Computed values

crystal  space group  case  functional  static permittivity
PbBiO2F  P21/m  -0.75% uniaxial strain along [001]  r2SCAN  27.0